First-principles data

In4Te3S (space group Pm)
functional: DFT (PBEsol)
cell volume per atom: 28 Å3/atom

C2NbTa (space group #10)
functional: r2SCAN meta-GGA
DOS near EF (about ±0.4 eV): 0.321 states/eV per atom

AuCuIn4 (space group P4/mmm), (101) surface, 14.8 Å film
functional: r2SCAN meta-GGA
mean nearest-neighbour (NN) spacing: 2.741 angstrom
film thickness (nucleus to nucleus): 13.04 angstrom
shortest interatomic contact: 2.690 angstrom

AgInPd2Sc4 (space group #166), (10-10) slab, film thickness 6.8 Å
functional: HSE06 hybrid DFT
remark: doubtful: it includes the strain energy of another functional's geometry
γ_surf: 1.3 J m-2

Pt6Zn8Al (space group R-3), neutral H interstitial, 30-atom cell
functional: HSE06 hybrid DFT
DOS near EF (about ±0.4 eV): 0.309 states/eV per atom

FSe2SrY (space group #129), (101) slab, film thickness 7.8 Å
functional: optB88-vdW
electron affinity (EA): 2.9 eV

NbSc2Si2 (space group #127), zirconium atom occupying a niobium lattice site, 1 of 6 replaced
functional: DFT-LDA
DOS near EF (about ±0.4 eV): 0.860 states/eV per atom

VMo11 (space group Immm), (001) surface, 6.6 Å film
functional: HSEsol
work function Φ: 4.9 eV

Bi2GaIn (space group #122), (110) slab, film thickness 4.6 Å
functional: HSE06 hybrid DFT
computed direct band gap: 1.495 eV

Sc2Ge3Te6 (space group Cm)
functional: r2SCAN meta-GGA
DOS near EF (about ±0.4 eV): 0.199 states/eV per atom

Al3Ga5P8 (space group #6), tin atom occupying a phosphorus lattice site (site 1 of 8), 1 of 16 replaced
functional: r2SCAN+rVV10
remark: doubtful: the moment doesn't fit the electron count, so bands are partly filled on this k-mesh
net magnetic moment of the simulation cell (spin only): 0.556 μB
max. atomic spin moment ms: 0.102 μB

Ag2SnTe4Ti (space group #42)
functional: PET-MAD-S 1.6 (machine-learned potential)
cell volume per atom: 34 Å3/atom

Cd2SeTe2Zn (space group #119), (100) slab, film thickness 4.4 Å
functional: r2SCAN meta-GGA
E_vac − E_VBM: 5.6 eV

InMgN2Ti4 (space group #187), (11-20) slab, film thickness 7.6 Å
functional: r2SCAN+D3(BJ)-ATM
DOS near EF (about ±0.2 eV): 0.711 states/eV per atom

InN4Sc3 (space group #15)
functional: DFT (PBEsol)
cell volume per atom: 12 Å3/atom

AuCaGa (space group #12)
functional: r2SCAN meta-GGA
E_f: -0.7 eV atom⁻¹

Ni4W (space group #12), platinum atom occupying a nickel lattice site, 1 of 24 replaced
functional: DFT (PBEsol)
substitution energy E_sub: -0.2 eV

Cu2O2SSeY2 (space group #74)
functional: MACE-MPA-0+D3(BJ) (machine-learned potential)
E_f: -2.1 eV atom⁻¹

Cu2Se2Sr (space group #164)
functional: HSE06 hybrid DFT
computed direct band gap: 1.659 eV
hole effective mass mh* harmonically averaged over directions: 0.318 m_0

Ru4Sn6Y (space group #121), bismuth atom occupying a tin lattice site (site 1 of 2), 1 of 18 replaced
functional: MS-B86bl
DOS near EF (about ±0.4 eV): 0.526 states/eV per atom

Ni3Pt (space group #166), (11-20) slab, film thickness 5.2 Å
functional: DFT (PBEsol)
γ_surf: 2.4 J m-2

Ge3La3Sc2 (space group #193), neutral nitrogen in an interstitial position, 32-atom host supercell
functional: rev-vdW-DF2
DOS near EF (about ±0.4 eV): 0.920 states/eV per atom

aluminum phosphide (AlP) (space group #136)
functional: PET-OMat-S (machine-learned potential)
cell volume per atom: 22 Å3/atom

CN2Ti3 (space group #129), (100) slab, film thickness 6.0 Å
functional: HSE06 hybrid DFT
remark: doubtful: it includes the strain energy of another functional's geometry
γ_surf: 3.3 J m-2

MoW5 (space group #12), (110) slab, film thickness 6.0 Å
functional: HSE06 hybrid DFT
work function Φ: 4.1 eV

Pt4S2Se5Te (space group #156)
functional: optB88-vdW
DOS near EF (about ±0.4 eV): 0.270 states/eV per atom

FeIn2Ti6 (space group #189), neutral titanium vacancy (13-fold site), 27-atom cell, chemical potentials of the pure elements
functional: HSE06 hybrid DFT
remark: doubtful: it includes the strain energy of another functional's geometry
ΔEf: 1.8 eV

NiPdRu2Sn4Ta4 (space group #82)
functional: DFT (PBEsol)
bulk modulus B0: 174 GPa

C15 PuRu2
functional: vdW-DF2
remark: doubtful
DOS near EF (about ±0.4 eV): 2.177 states/eV per atom
degree of spin polarisation around EF: 60.53 %
max. atomic spin moment ms: 4.836 μB

B20 nickel monosilicide
functional: DFT (PBEsol)
DOS near EF (about ±0.4 eV): 0.359 states/eV per atom

Zn2CdHgTe3Se (space group Cm)
functional: r2SCAN meta-GGA
cell volume per atom: 30 Å3/atom

post-titanite CaGe2O5, cadmium atom occupying a germanium lattice site (5-fold site), 1 of 8 replaced
functional: MACE-MPA-0 (machine-learned potential)
substitution energy E_sub: 4.9 eV